{"compound": "As4 In2 Sn1 Zn1", "space_group": "I-42m", "method": "DFT-r2SCAN", "calculated band gap [eV]": 0.17}
{"compound": "Be1 Hg2 Te3", "space_group": "Cmc2_1", "method": "SCAN", "mean atomic volume [A^3/atom]": 29.6}
{"compound": "Os1 Tc1 Zr2", "space_group": "Fm-3m", "method": "DFT-r2SCAN", "bulk elastic modulus [GPa]": 202}
{"compound": "Cu1 Ho2 K1 Se4", "space_group": "Cmcm", "method": "r²SCAN+rVV10", "hydrogenic donor ionization energy ED [meV]": 74.2, "hydrogenic donor radius [Å]": 6.7, "total (electronic + ionic) dielectric constant ε0 for screening of a point charge": 14.6}
{"compound": "Ca1 F8 Hf1 Li2", "space_group": "I-4", "method": "DFT-r2SCAN", "ΔEf [eV per atom]": -3.86}
{"compound": "Ag2 La1", "space_group": "Imma", "method": "DFT-r2SCAN", "ρ [g/cm^3]": 8.04, "energy above the convex hull of competing phases [meV/atom]": -35, "cohesive energy [eV per atom]": 3.52, "D(EF) [per eV per atom]": 0.80}
{"compound": "C2 O6 Ti1", "space_group": "P2_1/c", "system": "no spin", "method": "DFT-r2SCAN", "ΔEf [eV per atom]": -1.97}
{"compound": "Hf1 N2 Zr1", "space_group": "R-3m", "system": "temperature: 1600", "method": "PET-MAD corrected by r²SCAN", "max(αa, αb, αc) − min(αa, αb, αc) for 300–1600 K (MD, DFT-corrected potential) [ppm/°C]": 1.0}